Calculated properties

Bi₃Te₂Se (P3m1), Se_Te⁰ center (site 4 of 4), 36-atom cell / r2SCAN+rVV10 / calculated HOMO-LUMO energy gap ΔEHL: 0.138 eV
cubic perovskite CsCdF₃ (Pm3̄m), Cuᵢ⁰ center, 40-atom cell / DFT-LDA / calculated HOMO-LUMO energy gap ΔEHL: 0.000 eV
TlSe-type TlInTe₂, Pb_In center, 12.5% Pb / DFT (PBEsol) / calculated HOMO-LUMO energy gap ΔEHL: 0.000 eV
In₄AlGaP₄As₂ (P2), Sn_As center, 1 in 4 / HSE03 / calculated HOMO-LUMO energy gap ΔEHL: 0.000 eV / max. atomic spin moment ms: 0.328 μB
SnSi₄C₅ (R3m), V_Sn⁰ center, 40-atom cell / hybrid DFT (HSE06) (remark: doubtful: the moment doesn't fit the electron count, so bands are partly filled on this k-mesh) / calculated HOMO-LUMO energy gap ΔEHL: 0.000 eV / total spin magnetic moment of the cell: 1.5 μB / max. atomic spin moment ms: 0.384 μB
hexagonal GeSb4Te7 (P-3m1), Pb substituting for Sb (site 1 of 2), 1 in 16 / DFT-LDA / calculated HOMO-LUMO energy gap ΔEHL: 0.000 eV
TiPtSi (Pnma) / hybrid DFT (HSE06) / calculated HOMO-LUMO energy gap ΔEHL: 0.085 eV
ZrTiS₃Se (P3m1), Hf_Zr center, 1 in 4 / rev-vdW-DF2 / calculated HOMO-LUMO energy gap ΔEHL: 0.000 eV
In₄Al₃GaSe₁₂ (R3) / DFT-LDA / calculated HOMO-LUMO energy gap ΔEHL: 0.000 eV
ScCuOTe (Pmm2), neutral Cu-on-Sc antisite, 32-atom cell / DFT (PBE) / calculated HOMO-LUMO energy gap ΔEHL: 0.000 eV
NaCdSb (Pnma), Cd_Na⁰ center, 24-atom cell / vdW-DF-C09 / calculated HOMO-LUMO energy gap ΔEHL: 0.000 eV
alpha-WO₃ (P4/ncc), V_O⁰ center (next to 2 W), 32-atom cell / DFT (r2SCAN) / calculated HOMO-LUMO energy gap ΔEHL: 0.000 eV
MoSSe (Cm), neutral Mo vacancy (next to 2 S and 4 Se), 24-atom cell / PBE+D3(BJ) / calculated HOMO-LUMO energy gap ΔEHL: 0.017 eV
InGaSb₂ (P3m1) / rSCAN / calculated HOMO-LUMO energy gap ΔEHL: 0.000 eV
TiSnSe₄ (P3m1), Ga_Sn center, 1 in 4 / r2SCAN+rVV10 / calculated HOMO-LUMO energy gap ΔEHL: 0.000 eV
MgCd₅Se₃Te₃ (P3m1), As_Te center (next to 3 Cd and 1 Mg), 1 in 9 / DFT (PBEsol) / calculated HOMO-LUMO energy gap ΔEHL: 0.000 eV
Al₂NP (P3m1), Ga_Al center (3-fold site), 1 in 18 / hybrid DFT (HSE06) / calculated HOMO-LUMO energy gap ΔEHL: 0.110 eV
Mo₂S₃Se (Pmn2₁), Sb_Mo center (next to 3 S and 3 Se), 12.5% Sb / hybrid DFT (HSE06) (remark: doubtful: the step to a band edge, which was taken from another method's bands, may not hold here) / calculated HOMO-LUMO energy gap ΔEHL: 0.000 eV
In₄TeSe₂S (P3m1), Al_In center (site 1 of 4), 1 in 16 / DFT-LDA / calculated HOMO-LUMO energy gap ΔEHL: 0.132 eV
CsCl-type IrGa, Ag_Ir center, 1 in 16 / DFT (r2SCAN) / calculated HOMO-LUMO energy gap ΔEHL: 0.000 eV
Ga3Al3As2Sb4 (Cm), Sn substituting for Sb (site 4 of 4), 25% Sn / PBE+D3(BJ) / calculated HOMO-LUMO energy gap ΔEHL: 0.000 eV
Cd₂SeTe (R3m) / HSE06@PBE / calculated HOMO-LUMO energy gap ΔEHL: 1.020 eV
Sn₃PbSe₄ (Pm3̄m) / hybrid DFT (HSE06) / calculated HOMO-LUMO energy gap ΔEHL: 0.000 eV
In₂Al₂N₃As (Pm), Ge_As center, 1 in 4 / DFT (PBEsol) / calculated HOMO-LUMO energy gap ΔEHL: 0.000 eV